An In atom (bonded to 5 O; 2.52 Å from the defect) at interstitial H (charge -1; as H on metal; nearest metals Ga at 1.6 Å, In at 2.5 Å, In at 2.8 Å, In at 3.0 Å and Ga at 3.2 Å) in amorphous oxide of In and Ga in the atomic ratio 2:1 was studied in DFT-r2SCAN (remark: not checked against measurements; a learned potential made the glass; usually not the lowest form at this charge; without the cell's charged background, about 0.2 eV higher per unit of positive charge; with the core hole its sign may differ), where its In 1s binding energy shift in the initial-state approximation, relative to the In mean in the pristine film equals 0.10 eV and its In 1s binding energy shift without final-state effects, relative to the same atom in the absence of the defect equals -0.11 eV.
An In atom (with a share of the trapped electrons; neighbours O at 2.08, 2.26, 2.28, 2.37 and 2.38 Å; nearest metal Ga at 2.72 Å; 1.91 Å from the defect) at an O vacancy (charge 0; the missing O was bonded to 2 In and 2 Ga; nearest metals Ga at 1.8 Å, In at 1.9 Å, Ga at 2.4 Å, In at 2.6 Å and Ga at 3.4 Å) in InGaZnO4 (amorphous, low density, 5.53 g/cm³) was studied in DFT-r2SCAN (remark: not checked against measurements; a learned potential made the glass; with the core hole its sign may differ), where its In 1s binding energy shift in the initial-state approximation, relative to the In mean in the pristine film equals 0.10 eV and its In 1s binding energy shift without final-state effects, relative to the same atom in the absence of the defect equals -0.04 eV.
Within DFT-r2SCAN, an In atom (bonded to 6 O; 3.75 Å from the defect) at interstitial H (charge -1; as H on metal; nearest metals In at 1.8 Å, In at 2.2 Å, Ga at 3.0 Å, Zn at 3.6 Å and In at 3.7 Å) in amorphous In-Ga-Zn oxide (In:Ga:Zn = 3:2:1) (remark: not checked against measurements; a learned potential made the glass; usually not the lowest form at this charge; includes a lasting rearrangement of the glass; without the cell's charged background, about 0.2 eV higher per unit of positive charge; with the core hole its sign may differ) is found to have an In 1s binding energy shift in the initial-state approximation, relative to the In mean in the pristine film of -0.82 eV and an In 1s binding energy shift without final-state effects, relative to the same atom in the absence of the defect of -0.36 eV.
An In atom (bonded to 4 O; 3.92 Å from the defect) at interstitial H (charge -1; as H on metal; nearest metals In at 1.8 Å, In at 2.1 Å, In at 2.3 Å, In at 2.8 Å and In at 3.5 Å) in amorphous In-Ga oxide (In:Ga = 3:1) was studied in DFT-r2SCAN (remark: not checked against measurements; a learned potential made the glass; usually not the lowest form at this charge; without the cell's charged background, about 0.2 eV higher per unit of positive charge; with the core hole its sign may differ), where its In 1s binding energy shift in the initial-state approximation, relative to the In mean in the pristine film equals 0.38 eV and its In 1s binding energy shift without final-state effects, relative to the same atom in the absence of the defect equals -0.04 eV.
Within DFT-r2SCAN, an In atom (bonded to 5 O; 3.56 Å from the defect) at an O vacancy (charge +2; the missing O was bonded to 4 In; nearest metals In at 2.2 Å, In at 2.4 Å, In at 2.5 Å, In at 2.7 Å and In at 3.6 Å) in amorphous In-Ga-Zn oxide (In:Ga:Zn = 4:1:1) (remark: not checked against measurements; a learned potential made the glass; without the cell's charged background, about 0.2 eV higher per unit of positive charge; with the core hole its sign may differ) is found to have an In 1s binding energy shift in the initial-state approximation, relative to the In mean in the pristine film of 0.47 eV and an In 1s binding energy shift without final-state effects, relative to the same atom in the absence of the defect of 0.24 eV.
Within DFT-r2SCAN, an In atom (bonded to 5 O; 3.54 Å from the defect) at interstitial H (charge +1; as a hydroxyl; nearest metals Ga at 2.4 Å, Ga at 2.5 Å, Ga at 2.5 Å, Ga at 2.6 Å and In at 3.2 Å) in amorphous oxide of In and Ga in the atomic ratio 1:1 (remark: not checked against measurements; a learned potential made the glass; without the cell's charged background, about 0.2 eV higher per unit of positive charge; with the core hole its sign may differ) is found to have an In 1s binding energy shift in the initial-state approximation, relative to the In mean in the pristine film of 0.08 eV and an In 1s binding energy shift without final-state effects, relative to the same atom in the absence of the defect of 0.04 eV.
Within DFT-r2SCAN, an In atom (bonded to 6 O; 2.03 Å from the defect) at an O vacancy with one H 6.0 Å away (charge -1; as H on metal; the missing O was bonded to 1 In and 2 Ga; the metals nearest to the vacant site are In at 2.0 Å, Zn at 2.3 Å, Ga at 2.5 Å, Ga at 3.0 Å and In at 3.1 Å) in amorphous mixed oxide of indium, gallium and zinc in the atomic proportions 2:3:1 (remark: not checked against measurements; a learned potential made the glass; it may ionize in a larger cell; metals trap two of the electrons, and in HSE06 such forms are almost never as stable as charge +1; without the cell's charged background, about 0.2 eV higher per unit of positive charge; with the core hole its sign may differ) is found to have an In 1s binding energy shift in the initial-state approximation, relative to the In mean in the pristine film of 0.23 eV and an In 1s binding energy shift without final-state effects, relative to the same atom in the absence of the defect of 0.32 eV.
An In atom (bonded to 5 O; to 6 O without the defect; 2.62 Å from the defect) at an O vacancy holding two H (charge +2; as one H on metal and a hydroxyl; the missing O was bonded to 4 In; nearest metals In at 1.9 Å, In at 2.0 Å, In at 2.4 Å, In at 2.6 Å and In at 3.3 Å) in amorphous In-Zn oxide (In:Zn = 2:1) was studied in DFT-r2SCAN (remark: not checked against measurements; a learned potential made the glass; includes a lasting rearrangement of the glass; without the cell's charged background, about 0.2 eV higher per unit of positive charge; with the core hole its sign may differ), where its In 1s binding energy shift in the initial-state approximation, relative to the In mean in the pristine film equals -0.31 eV and its In 1s binding energy shift without final-state effects, relative to the same atom in the absence of the defect equals 0.14 eV.
An In atom (bonded to 5 O; 3.20 Å from the defect) at an O vacancy (charge +2; the missing O was bonded to 3 In; nearest metals In at 2.2 Å, In at 2.3 Å, In at 2.4 Å, In at 3.1 Å and In at 3.2 Å) in amorphous-phase In2O3 was studied in DFT-r2SCAN (remark: not checked against measurements; a learned potential made the glass; without the cell's charged background, about 0.2 eV higher per unit of positive charge; with the core hole its sign may differ), where its In 1s binding energy shift in the initial-state approximation, relative to the In mean in the pristine film equals 0.41 eV and its In 1s binding energy shift without final-state effects, relative to the same atom in the absence of the defect equals 0.08 eV.
An In atom (neighbours O at 2.06, 2.19, 2.22, 2.24 and 2.25 Å; H at 1.84 Å; nearest metal In at 3.02 Å; 1.84 Å from the defect) at an O vacancy holding two H (charge 0; as two H on metals; the missing O was bonded to 2 In and 2 Zn; nearest metals Zn at 1.9 Å, In at 2.4 Å, Zn at 2.6 Å, In at 2.8 Å and Zn at 3.0 Å) in amorphous In-Zn oxide (In:Zn = 1:2) was studied in DFT-r2SCAN (remark: not checked against measurements; a learned potential made the glass; with the core hole its sign may differ), where its In 1s binding energy shift in the initial-state approximation, relative to the In mean in the pristine film equals -0.30 eV and its In 1s binding energy shift without final-state effects, relative to the same atom in the absence of the defect equals -0.03 eV.
An In atom (bonded to 5 O; to 6 O without the defect; 2.32 Å from the defect) at an O vacancy (charge 0; the missing O was bonded to 4 In; nearest metals In at 1.9 Å, In at 2.3 Å, In at 2.5 Å, In at 2.7 Å and Zn at 3.1 Å) in amorphous oxide of In and Zn in the atomic ratio 5:1 was studied in DFT-r2SCAN (remark: not checked against measurements; a learned potential made the glass; it may ionize in a larger cell; with the core hole its sign may differ), where its In 1s binding energy shift in the initial-state approximation, relative to the In mean in the pristine film equals 0.10 eV and its In 1s binding energy shift without final-state effects, relative to the same atom in the absence of the defect equals 0.23 eV.
Within DFT-r2SCAN, an In atom (with a share of the trapped electrons; neighbours O at 2.20, 2.26, 2.35, 2.48 and 2.64 Å; nearest metal In at 3.08 Å; 2.53 Å from the defect) at interstitial H (charge -1; as a hydroxyl; nearest metals Ga at 2.3 Å, Ga at 2.5 Å, In at 2.5 Å, Ga at 2.9 Å and In at 3.0 Å) in amorphous oxide of In and Ga in the atomic ratio 1:2 (remark: not checked against measurements; a learned potential made the glass; metals trap two of the electrons, and in HSE06 such forms are almost never as stable as charge +1; includes a lasting rearrangement of the glass; without the cell's charged background, about 0.2 eV higher per unit of positive charge; with the core hole its sign may differ) is found to have an In 1s binding energy shift in the initial-state approximation, relative to the In mean in the pristine film of 0.34 eV and an In 1s binding energy shift without final-state effects, relative to the same atom in the absence of the defect of 0.33 eV.
Within DFT-r2SCAN, an In atom (bonded to 5 O; 2.54 Å from the defect) at interstitial H (charge +1; as a hydroxyl; nearest metals Ga at 2.4 Å, In at 2.5 Å, In at 2.5 Å, Zn at 2.7 Å and Ga at 2.9 Å) in amorphous mixed oxide of indium, gallium and zinc in the atomic proportions 1:3:2 (remark: not checked against measurements; a learned potential made the glass; without the cell's charged background, about 0.2 eV higher per unit of positive charge; with the core hole its sign may differ) is found to have an In 1s binding energy shift in the initial-state approximation, relative to the In mean in the pristine film of 0.58 eV and an In 1s binding energy shift without final-state effects, relative to the same atom in the absence of the defect of 0.36 eV.
An In atom (bonded to 6 O; 3.57 Å from the defect) at interstitial H (charge -1; as H on metal; nearest metals Ga at 1.6 Å, In at 2.6 Å, Ga at 2.7 Å, Zn at 2.7 Å and Ga at 2.8 Å) in amorphous mixed oxide of indium, gallium and zinc in the atomic proportions 2:1:1 was studied in DFT-r2SCAN (remark: not checked against measurements; a learned potential made the glass; usually not the lowest form at this charge; without the cell's charged background, about 0.2 eV higher per unit of positive charge; with the core hole its sign may differ), where its In 1s binding energy shift in the initial-state approximation, relative to the In mean in the pristine film equals -0.16 eV and its In 1s binding energy shift without final-state effects, relative to the same atom in the absence of the defect equals -0.18 eV.
Within DFT-r2SCAN, an In atom (bonded to 6 O; 3.33 Å from the defect) at interstitial H (charge +1; as a hydroxyl; nearest metals In at 2.4 Å, Zn at 2.6 Å, In at 2.6 Å, In at 2.9 Å and Ga at 3.0 Å) in amorphous mixed oxide of indium, gallium and zinc in the atomic proportions 3:1:1 (remark: not checked against measurements; a learned potential made the glass; without the cell's charged background, about 0.2 eV higher per unit of positive charge; with the core hole its sign may differ) is found to have an In 1s binding energy shift in the initial-state approximation, relative to the In mean in the pristine film of -0.03 eV and an In 1s binding energy shift without final-state effects, relative to the same atom in the absence of the defect of 0.03 eV.
Within DFT-r2SCAN, an In atom (bonded to 5 O; 3.66 Å from the defect) at an O vacancy (charge +2; the missing O was bonded to 1 In and 2 Ga; nearest metals Ga at 1.9 Å, In at 2.2 Å, Ga at 2.3 Å, Ga at 3.2 Å and Ga at 3.3 Å) in amorphous oxide of In and Ga in the atomic ratio 1:5 (remark: not checked against measurements; a learned potential made the glass; without the cell's charged background, about 0.2 eV higher per unit of positive charge; with the core hole its sign may differ) is found to have an In 1s binding energy shift in the initial-state approximation, relative to the In mean in the pristine film of 0.13 eV and an In 1s binding energy shift without final-state effects, relative to the same atom in the absence of the defect of -0.28 eV.
An In atom (bonded to 5 O; 3.20 Å from the defect) at an O vacancy with one H 2.6 Å away (charge +1; as H on metal; the missing O was bonded to 1 In and 3 Zn; the metals nearest to the vacant site are Zn at 2.4 Å, Zn at 2.6 Å, Zn at 2.7 Å, In at 2.9 Å and Zn at 3.1 Å) in amorphous oxide of In and Zn in the atomic ratio 1:5 was studied in DFT-r2SCAN (remark: not checked against measurements; a learned potential made the glass; includes a lasting rearrangement of the glass; without the cell's charged background, about 0.2 eV higher per unit of positive charge; with the core hole its sign may differ), where its In 1s binding energy shift in the initial-state approximation, relative to the In mean in the pristine film equals -0.04 eV and its In 1s binding energy shift without final-state effects, relative to the same atom in the absence of the defect equals 0.04 eV.
Within DFT-r2SCAN, an In atom (bonded to 6 O; 3.84 Å from the defect) at an O vacancy with one H 4.0 Å away (charge -1; as H on metal; the missing O was bonded to 2 In and 2 Zn; the metals nearest to the vacant site are In at 1.3 Å, In at 1.7 Å, In at 2.8 Å, Zn at 3.8 Å and Ga at 3.8 Å) in amorphous In-Ga-Zn oxide (In:Ga:Zn = 3:1:2) (remark: not checked against measurements; a learned potential made the glass; metals trap two of the electrons, and in HSE06 such forms are almost never as stable as charge +1; without the cell's charged background, about 0.2 eV higher per unit of positive charge; with the core hole its sign may differ) is found to have an In 1s binding energy shift in the initial-state approximation, relative to the In mean in the pristine film of -0.03 eV and an In 1s binding energy shift without final-state effects, relative to the same atom in the absence of the defect of 0.09 eV.
An In atom (bonded to 5 O; 3.76 Å from the defect) at an O vacancy with one H 3.4 Å away (charge -1; as H on metal; the missing O was bonded to 1 Ga and 2 Zn; the metals nearest to the vacant site are Zn at 1.6 Å, Zn at 1.7 Å, Zn at 2.1 Å, Zn at 2.2 Å and Zn at 3.3 Å) in amorphous mixed oxide of indium, gallium and zinc in the atomic proportions 1:1:4 was studied in DFT-r2SCAN (remark: not checked against measurements; a learned potential made the glass; it may ionize in a larger cell; metals trap two of the electrons, and in HSE06 such forms are almost never as stable as charge +1; includes a lasting rearrangement of the glass; without the cell's charged background, about 0.2 eV higher per unit of positive charge; with the core hole its sign may differ), where its In 1s binding energy shift in the initial-state approximation, relative to the In mean in the pristine film equals 0.06 eV and its In 1s binding energy shift without final-state effects, relative to the same atom in the absence of the defect equals 0.01 eV.
Within DFT-r2SCAN, an In atom (bonded to 5 O; 3.64 Å from the defect) at an O vacancy (charge 0; the missing O was bonded to 2 Ga; nearest metals Ga at 1.7 Å, Ga at 1.7 Å, Zn at 2.7 Å, Ga at 2.9 Å and Zn at 3.1 Å) in amorphous mixed oxide of indium, gallium and zinc in the atomic proportions 1:4:1 (remark: not checked against measurements; a learned potential made the glass; with the core hole its sign may differ) is found to have an In 1s binding energy shift in the initial-state approximation, relative to the In mean in the pristine film of -0.61 eV and an In 1s binding energy shift without final-state effects, relative to the same atom in the absence of the defect of -0.16 eV.